We ran r²SCAN on ScTaRuIr (F4̄3m, no. 216) and found that its absorption cross section per unit volume of a small sphere in water from 400 to 700 nm is 10 μm²/μm³ and its absorption cross section per unit volume of a small sphere in water from 700 to 1350 nm is 7.1 μm²/μm³.
We ran r²SCAN on NbNiRuZn (F-43m) and found that its absorption cross section per unit volume of a small sphere in water from 400 to 700 nm is 8.7 μm²/μm³ and its absorption cross section per unit volume of a small sphere in water from 700 to 1350 nm is 3.2 μm²/μm³.
We ran r²SCAN on MgNi₂Ge (Cmcm, no. 63) and found that its absorption cross section per unit volume of a small sphere in water from 400 to 700 nm is 18 μm²/μm³ and its absorption cross section per unit volume of a small sphere in water from 700 to 1350 nm is 5.5 μm²/μm³.
When Sr₄Pd₃Sn (Pmm2, no. 25) is calculated with r²SCAN, the absorption cross section per unit volume of a small sphere in water from 400 to 700 nm is 25 μm²/μm³ and the absorption cross section per unit volume of a small sphere in water from 700 to 1350 nm is 9.5 μm²/μm³.
We ran r²SCAN on Sc2MgPd4In (P4/mmm) and found that its absorption cross section per unit volume of a small sphere in water from 400 to 700 nm is 27 μm²/μm³ and its absorption cross section per unit volume of a small sphere in water from 700 to 1350 nm is 5.7 μm²/μm³.
We ran r²SCAN on EuB6 (Pm-3m) and found that its absorption cross section per unit volume of a small sphere in water from 400 to 700 nm is 5.7 μm²/μm³ and its absorption cross section per unit volume of a small sphere in water from 700 to 1350 nm is 10 μm²/μm³.
When Ta₄Mo₃Pt (Pmmm, no. 47) is calculated with r²SCAN, the absorption cross section per unit volume of a small sphere in water from 400 to 700 nm is 11 μm²/μm³ and the absorption cross section per unit volume of a small sphere in water from 700 to 1350 nm is 3.2 μm²/μm³.
We ran r²SCAN on YMgNiCu (F4̄3m, no. 216) and found that its absorption cross section per unit volume of a small sphere in water from 400 to 700 nm is 33 μm²/μm³ and its absorption cross section per unit volume of a small sphere in water from 700 to 1350 nm is 5.8 μm²/μm³.
When Y₃HfPd₁₂ (P4/mmm, no. 123) is calculated with r²SCAN, the absorption cross section per unit volume of a small sphere in water from 400 to 700 nm is 7.4 μm²/μm³ and the absorption cross section per unit volume of a small sphere in water from 700 to 1350 nm is 4.3 μm²/μm³.
We ran r²SCAN+rVV10 on La₄AsTeSe₂ (P2/m, no. 10) and found that its absorption cross section per unit volume of a small sphere in water from 400 to 700 nm is 13 μm²/μm³ and its absorption cross section per unit volume of a small sphere in water from 700 to 1350 nm is 26 μm²/μm³.
When Sc8As3PTe4 (R-3m) is calculated with r²SCAN, the absorption cross section per unit volume of a small sphere in water from 400 to 700 nm is 12 μm²/μm³ and the absorption cross section per unit volume of a small sphere in water from 700 to 1350 nm is 9.6 μm²/μm³.
When Cu₃InS₄ (Pmn2₁, no. 31) is calculated with r²SCAN, the absorption cross section per unit volume of a small sphere in water from 400 to 700 nm is 6.6 μm²/μm³ and the absorption cross section per unit volume of a small sphere in water from 700 to 1350 nm is 30 μm²/μm³.